Calculated properties

With a mean-field microkinetic model on r2SCAN+rVV10//rev-vdW-DF2 (worse than guessing on published processes), we obtain for thermal ALD of CoSi on Co/Si-terminated CoSi(100) using CoH(PF3)4 and then Si2H6 (doses: 10 Pa for 2 s then 100 Pa for 10 s, with 5 s purges) (remark: this model missed its lab check; growth from the precursor alone may be false; the slab's lower magnetic state isn't used; no growth of CoSi, with solid SiP favoured; that may be false, as this functional puts deposition too far uphill) a net Co GPC at 100 °C of 0.00 atoms/nm², a net Si GPC at 100 °C of 0.00 atoms/nm², a net Co GPC at 200 °C of 0.00 atoms/nm², a net Si GPC at 200 °C of 0.00 atoms/nm², a net Co GPC at 300 °C of 0.00 atoms/nm² and a net Si GPC at 300 °C of 0.00 atoms/nm².
With a mean-field microkinetic model on RPBE//rev-vdW-DF2 (worse than guessing on published processes), we obtain for thermally activated (plasma-free) ALD of CoSi2 on CoSi2(111) with Si termination, half-cycles in the order CoCl2, SiH3Cl (doses: 10 Pa for 2 s then 100 Pa for 10 s, with 5 s purges) (remark: this model missed its lab check; growth from the precursor alone may be false; some by-products' volatility is assumed; saturation is unsure, as dense layers rebuild the surface; self-limited growth, off the film's composition) a net Co GPC at 200 °C of 0.17 atoms/nm², a net Si GPC at 200 °C of 0.00 atoms/nm², a net Co GPC at 300 °C of 2.1 atoms/nm² and a net Si GPC at 300 °C of 0.15 atoms/nm².